Calculated properties

Q: What does LAK + Boltzmann transport with a constant mean free path give for TaBe3 (R-3m, no. 166) (cell and coordinates from the r²SCAN meta-GGA) (remark: the same calculation in r2SCAN missed its lab check; the mean Hall coefficient's sign depends on the scattering that is assumed)?
A: The weak-field ordinary Hall coefficient at 295 K with the magnetic field along the a axis is 0.138 ×10⁻¹⁰ m³/C, the ordinary Hall coefficient R0 in the low-field limit (T = 295 K, H ∥ c, negative for electrons) is -1.62 ×10⁻¹⁰ m³/C and the ordinary ⟨RH⟩ (295 K, B → 0, orientation average) is -0.448 ×10⁻¹⁰ m³/C.